Compound & Case & Theory & Remark & Shortest bond length Mo-Mo [Å] & Longest bond length Mo-Mo [Å] & Bond length Mo-O (to the adsorbate) [Å] & Bond length Mo-Cl (to the adsorbate) [Å] & Bond length Mo-Mo (to the adsorbate) [Å] \\
\hline
adsorbate-free Mo (110) facet & surface Mo atom (bonded to 10 Mo, and to O, Cl and Mo of the adsorbate; 0.2 Å above the adsorbate-free surface's top heavy atom) beside reacted MoO2Cl2 (split into ClMo (on Mo), 2 × O (on Mo) and Cl (on Mo)), surface coverage 0.89 nm⁻² & r2SCAN+rVV10 & other products may be lower & 2.67 & 3.23 & 2.13 & 2.52 & 2.72 \\